First-principles data

r2SCAN+rVV10 gives bis(ethylcyclopentadienyl)ruthenium adsorbed on a full inhibitor layer of imidazole (bound by imidazole → C3H3N2* + ½ H2; 6.1 per nm²) on Cu(111) (clean surface) (1.48 nm² cell) a minimum H(molecule)–C(inhibitor) distance of 2.62 Å, a Ru height of the precursor above the pristine layer's top heavy atom of 4.2 Å and a net Bader charge of the adsorbed molecule of -0.01 e.
r2SCAN+rVV10 gives bis(ethylcyclopentadienyl)ruthenium adsorbed on a full inhibitor layer of aniline (bound by aniline → C6H6N* + ½ H2; 4.0 per nm²) on (2×2)-O/Ru(0001) with 1/4 ML of O at hcp sites (1.76 nm² cell) a minimum H(molecule)–C(inhibitor) distance of 2.59 Å, a Ru height of the precursor above the pristine layer's top heavy atom of 2.2 Å and a net Bader charge of the adsorbed molecule of 0.00 e.
r2SCAN+rVV10 predicts that (cyclopentadienyl)tris(dimethylamido)zirconium adsorbed on a full inhibitor layer of aniline (bound by aniline → C6H6N* + ½ H2; 4.5 per nm²) on pristine TiN(100) (1.78 nm² cell) (remark: its electronic state is in doubt) has a minimum H(molecule)–C(inhibitor) distance of 2.67 Å, a Zr height of the precursor above the pristine layer's top heavy atom of 4.0 Å and a net Bader charge of the adsorbed molecule of 0.00 e.